Simulation summary

Compound  Space group  System  Method  Remark  Result
cubic diamond (C)  -  C interstitial, charge -1, spin 1/2, about C2v symmetry, nucleus: C with 4 C at 1.52 to 1.55 Å, 2.45 Å from the atom with the most spin, mean of 2 alike  HSE06  -  smallest-magnitude principal component of the carbon-13 HFC tensor 14.5 MHz; ¹³C hyperfine tensor eigenvalue with the second-largest absolute value 14.5 MHz; largest-magnitude principal component of the carbon-13 HFC tensor 18.2 MHz; part of the ¹³C hyperfine constant a_iso due to core-electron spin polarization 0.29 MHz
the gas-phase reaction TiCp2Me2 + H2O → TiCp2Me(OH) + CH4  -  -  CCSD(T)//PBE0-D3(BJ)  not checked against measurements  ΔH_rxn at 298 K -137.3 kJ mol⁻¹
a stack of α-In2Se3 (fourfold side down), α-In2Se3 (fourfold side up) and α-In2Se3 (fourfold side down) (bottom to top) in AbBcA CbAaC BcCaB stacking  -  sites lettered from the bottom, anions in capitals  rev-vdW-DF2  not checked against measurements  calculated bandgap 0.35 eV
vacuum-separated HfO2 (210) slab containing 8 cation planes and constructed from the antipolar orthorhombic structure (space group Pbca)  -  indexed on a 10.0 × 5.2 × 5.0 Å cell, bare  one-shot HSE06 on r2SCAN+rVV10 orbitals and geometries  not checked against measurements  specific surface energy (mean of both faces) 1.65 J/m2; E_rel (reference: bulk monoclinic P21/c) 525.3 meV per cation; bulk energy difference ΔE, parent phase minus monoclinic (P21/c) phase 56.9 meV per cation
4L-MoSe2 in the AbA-BcB-CbC-AcA configuration  -  sites lettered from the bottom, anions in capitals  r2SCAN+rVV10  not checked against measurements  difference in mean electrostatic potential at the atomic sites (layer 2 minus layer 1, counted from the bottom) -40.0 mV; interlayer electron transfer from layer 1 up to layer 2 1.41 ×10¹² cm⁻²; difference in mean electrostatic potential at the atomic sites (layer 3 minus layer 2, counted from the bottom) 0.0 mV; interlayer electron transfer from layer 2 up to layer 3 0.00 ×10¹² cm⁻²; difference in mean electrostatic potential at the atomic sites (layer 4 minus layer 3, counted from the bottom) 40.0 mV; interlayer electron transfer from layer 3 up to layer 4 -1.41 ×10¹² cm⁻²
the aqueous equilibrium [TaO(OH)3(H2O)2] + C2H2O4 ⇌ [Ta(C2O4)(OH)3(H2O)] + 2 H2O  -  ligand, in any protonation state: oxalate  LC-ωPBE-D3(BJ)/SMD//B3LYP-D4 with no outer waters  not checked against measurements, and ωB97M-V/SMD's mean absolute error on binding constants is 8.1 log units  log10(K_eq) at T = 25 °C 14.5
gas-phase reaction Ta(GeH3)Cl4 → TaCl4 + GeH3  -  -  a collision-limit estimate on CCSD(T)//PBE0-D3(BJ)  not checked against measurements  log10(k∞,max/s⁻¹) at 200 °C -2.2; log10(k∞,max/s⁻¹) at 300 °C 1.3; log10(k∞,max/s⁻¹) at 400 °C 3.6
the gas-phase dissociation BCl2(dmp) → BCl2 + dmp  -  dmp: 3-dimethylaminopropyl  ωB97M-V//ωB97X-D3(BJ)  not checked against measurements  D_0 5.50 eV
gas-phase reaction of Ir(acac)(CO)2 with BH3 to give IrH(CO)2 and BH2OC(CH3)(CHC(CH3)(O)) by ligand exchange  -  acac: acetylacetonate  PW6B95-D3(BJ)//ωB97X-D3(BJ)  not checked against measurements  298 K enthalpy of the transition structure for elementary step 1 of 2 on the singlet PES relative to infinitely separated reactants -22.5 kJ mol⁻¹
WC  P-6m2, no. 187  freestanding nanowire (growth direction [2-1-10], diameter 0.43 nm), 4 atoms per repeat, as W2C2  PBEsol on rescaled r2SCAN geometries  this method missed its lab check on elements' work functions; partly reconstructed from the ideal cut  work function 4.48 eV
reaction Ir(SiH3)(CO)3⁺(g) → Ir(SiH3)(CO)2(g) + CO⁺(g)  -  -  ωB97M-V//ωB97X-D3(BJ)  not checked against measurements  ΔE_diss(0 K) 7.72 eV
Si–N bond cleavage in Si(NH2)3-NHSiF3 (silicon nitride cluster model) via acid hydrolysis with aqueous H3O⁺  -  3 further explicit waters, etchant at 1 mol/L, associative path  r2SCAN-D4/SMD//B3LYP-D4  this method missed its lab check; the vibrations don't confirm a saddle  free energy of the Si–O bond-forming transition state TS1 relative to the isolated reactants at 25 °C 3.3 kJ mol⁻¹
the gas-phase protolysis TiI4 + HN(CH3)2 → Ti(N(CH3)2)I3 + HI  -  -  r2SCAN-D4//ωB97X-D3(BJ)  the same calculation in ωB97M-V missed its lab check on activation energies; the saddle lies below the separated products  enthalpic barrier at 298 K from infinitely separated reactants along the singlet reaction path 13.6 kJ mol⁻¹
perovskite-type SrTiO3 in which barium replaces 6 of the strontium atoms in 8 formula units  -  one quasi-random cell, stress-free, space group Cm, pseudocubic axes a ≤ b ≤ c  r2SCAN+rVV10  this method missed its lab check; the cell is polar, so this may be a frozen ferroelectric's response; omits the quantum motion that keeps real SrTiO3 non-polar  soft-mode frequency along the a axis 163 cm-1; soft TO mode frequency for E ∥ b 165 cm-1; soft-mode frequency along the c axis 165 cm-1; soft-mode fraction of the ionic dielectric tensor component ε_ion,aa 0.44; ratio of the soft-mode dielectric strength to the ionic permittivity along b 0.18; relative weight of the soft mode in the phonon part of the permittivity (E ∥ c) 0.18
adsorbate-free W (110) facet  -  Ta atom (in C8H24N4Ta; bonded to 4 N, and to 2 W of the surface) of reacted Ta(NMe2)5 (split into C8H24N4Ta (on W) and C2H6N (on W)), coverage 0.88 per nm²  r2SCAN+rVV10  other products may be lower  d_min(Ta–N) 2.05 angstrom; maximum Ta–N bond length 2.41 angstrom; smallest r(Ta–W) to a substrate atom 2.69 angstrom; maximum Ta–W bond distance to the substrate 2.87 angstrom; z coordinate relative to the highest non-hydrogen atom of the slab without adsorbate 2.3 angstrom
interstitial H in amorphous InGaZnO4 of low density (4.75 g/cm³)  -  168-atom sample no. 4, Fermi level at the conduction band minimum, against ½H2  HSE06 (relaxed in HSE06)  a learned potential made the glass; the activation energy is too high, to judge by measurements  formation energy of the most stable site plus percolation barrier for migration, charge +1 0.58 eV
vapor-phase oxidative addition (OA) step RhCl(PF3)2 + HI → RhHClI(PF3)2  -  -  ωB97X-D3(BJ)  -  charge on the rhodium centre in the product by Hirshfeld partitioning 0.20 e
an extra Cu atom in amorphous Ta4N  -  relaxed from the largest voids, mean over sites  PBEsol on r2SCAN geometries  not checked against measurements; a learned potential made the glass  E_sol (ref. bulk Cu) -0.33 eV
interstitial Cl in amorphous In-Zn oxide (In:Zn = 2:1)  -  at a site where it rests at charge -1 as a chloride ion, with Cl bonded to Zn at 2.35 Å, In at 2.48 Å, Fermi level at the conduction band minimum, against ½Cl2  HISS  a learned potential made the glass; not checked against measurements; one site in one model; includes a lasting rearrangement of the glass  E_f (q = -1) -0.76 eV
a shorted capacitor of polar (Pca21) Hf0.5Zr0.5O2 (001) between RuAl(110) electrodes  -  8 cation planes thick, ordered alloy, CsCl-type RuAl strained to fit the film, abrupt single-domain model, polarization counted from cubic fluorite, polarized from bottom to top, with one O vacancy in the outermost layer at the bottom interface, one per 79 Å², neutral cell, planes counted from the interface that the polarization points away from  r2SCAN+rVV10  not checked against measurements  Fermi-level density of states of cation layer 7 0.0046 per eV per cation; Fermi-level density of states of cation layer 8 0.089 per eV per cation
gas-phase reaction SiF3(NHEt) → SiF3 + NHEt  -  -  a collision-limit estimate on PBE0-D3(BJ)  not checked against measurements  log10(k∞,max/s⁻¹) at 200 °C -30.5; log10(k∞,max/s⁻¹) at 300 °C -21.9; log10(k∞,max/s⁻¹) at 400 °C -15.8
Rh  Fm-3m  Sn on Rh's site at the intrinsic stacking fault on (111)  r2SCAN  -  tin Bader net charge at the nearest site to the fault plane 0.90 e; distance between tin and its closest atom, for Sn on the site nearest the fault plane 2.728 angstrom; Bader charge of Sn far from the fault 0.90 e; d_NN(Sn) far from the fault 2.724 angstrom; ΔV_rel at a site remote from the fault plane 5.4 Å³
Si40O40N18C10H14 model of amorphous SiOCN with 11 at.% hydrogen  -  one CO2 molecule, at one cell's lowest site, centred 3.1 Å from the nearest atom of the undisturbed glass, closest contact O to H 2.70 Å  PBE0-D3(BJ) on r2SCAN+rVV10 geometries  not checked against measurements; the glass is a bond-switching model; for the intact gas, which may also react with the glass  E(host + dissolved gas) − E(host) − E(free gas) -0.57 eV
ZrTi2Ni9  R-3m, no. 166  r2SCAN structure  HSE06  -  ρ₀λ product along a (constant mean free path approximation) 52.1 ×10⁻¹⁶ Ω m²; c-axis ρ₀λ figure of merit in the constant-mean-free-path approximation 25.2 ×10⁻¹⁶ Ω m²; resistivity times electron mean free path (same λ for all states, from the directional mean of the conductivity) 38.4 ×10⁻¹⁶ Ω m²